PBEsol on HSE06 geometries predicts that a Mn$_{Si}$ center in c-silicon (charge 0, spin 3/2, about C3v symmetry, nucleus: Mn with 4 Si at 2.42 to 2.48 Å, part of the defect and with the most spin) (remark: not checked against measurements; may be spin-contaminated; rough, as it's sensitive to the k-mesh) has a C$_Q$(⁵⁵Mn) of -61.9 MHz. DFT-HSE06 predicts that Mn on Si's site in 4H-SiC (P63mc) (4H polytype, charge +1, spin 1, on the hexagonal site of Si, about C3v symmetry, nucleus: Mn with 4 C at 1.91 to 1.92 Å, part of the defect and with the most spin) (remark: not checked against measurements; may be spin-contaminated) has a C$_Q$(⁵⁵Mn) of 2.20 MHz and a η$_{EFG}$ of 0.00. DFT-HSE06 gives a Mn$_{Ga}$ center in wurtzite gallium nitride (charge +2, spin 1, about C3v symmetry, nucleus: Mn with 4 N at 1.81 Å, part of the defect and with the most spin) (remark: not checked against measurements) a C$_Q$(⁵⁵Mn) of 3.72 MHz and a η$_{EFG}$ of 0.00. r²SCAN on HSE06 geometries gives a Mn$_{In}$ center in cubic indium oxide (charge +1, spin 3/2, on the In site with 6 O at a mean 2.18 Å, about S6 symmetry, nucleus: Mn with 6 O at 1.96 Å, part of the defect and with the most spin) (remark: not checked against measurements) a C$_Q$(⁵⁵Mn) of 12.1 MHz. PBEsol on HSE06 geometries gives a Mn$_{Ga}$ center in monoclinic gallium oxide (charge +1, spin 3/2, on the Ga site with 6 O at a mean 2.00 Å, about Cs symmetry, nucleus: Mn with 6 O at 1.87 to 1.97 Å, part of the defect and with the most spin) (remark: not checked against measurements) a C$_Q$(⁵⁵Mn) of 9.11 MHz. DD-PBE0 on HSE06 geometries predicts that Mn on Si's site in beta-Si3N4 (P63/m) (charge -1, spin 2, about Cs symmetry, nucleus: Mn with 4 N at 1.85 to 1.93 Å, part of the defect and with the most spin) (remark: not checked against measurements; the sign means little, as η is near 1) has a C$_Q$(⁵⁵Mn) of 90.0 MHz. DD-PBE0 on HSE06 geometries predicts that Mn on Ga's site in InGaZnO4 (P2/m) (Ga and Zn ordered in rows, charge 0, spin 2, about Cs symmetry, nucleus: Mn with 5 O at 1.90 to 1.97 Å, part of the defect and with the most spin) (remark: not checked against measurements) has a C$_Q$(⁵⁵Mn) of 57.7 MHz.